Within rVV10, an Al-on-Sn substitution (site 2 of 2) in S10Sn3Zr2 (P-3m1) (substituted fraction x = 1/9) is found to have a substitutional energy of -0.62 eV.
A Pd-on-Au substitution in AuRu2Y5 (Fmmm) (substituted fraction x = 1/4) was studied in r2SCAN, where its density of states within about 0.4 eV of the Fermi energy equals 0.756 states/eV per atom.
AuIn2Ni (11-20) (P-3m1) (4.2 Å thick film) was studied in PBEsol+DMFT, where its largest screened d-shell local moment in the paramagnetic phase equals 0.086 μB, its maximum instantaneous local moment of a d shell equals 0.952 μB and its effective mass enhancement equals 1.212.
Within r²SCAN+D3(BJ)-ATM, a Br-on-O substitution (site 4 of 8) in silica (SiO2) (C2/m) (substituted fraction x = 1/24) is found to have a total spin magnetic moment of the cell of 1 μB and a maximum local spin moment of 0.241 μB.
Within AM05, AlAuTi (1 1 0) (I4mm) (6.2 Å thick film) is found to have a density of states within about 0.2 eV of the Fermi energy of 0.964 states/eV per atom.
When bulk Al2Mo (phase not stated) is measured, the band gap is 0 eV (metallic, no gap). Al2Mo (0 0 1) (Cmcm) (5.5 Å thick film) was studied in HISS, where its calculated E_g equals 0.00 eV.
Within PBEsol, CsRb3Pd2H4 (Amm2) is found to have a hole conductivity effective mass (directional harmonic mean) of 2.365 m_0, a VRH shear modulus G of 7.27 GPa, a polycrystalline Young's modulus (Hill) of 18.92 GPa, an ω_max(Γ) of the simulation cell of 1710 cm^-1, an energy relative to the composition-weighted average of Cs2PdH2 and Rb2PdH2 in their I4/mmm forms of 4.498 meV/atom and a ν (Hill average) of 0.300.
Within r2SCAN, a Nb-on-W substitution (6-fold site) in a sheet of STeW (substituted fraction x = 1/12) (remark: doubtful) is found to have a work function Φ of 5.14 eV.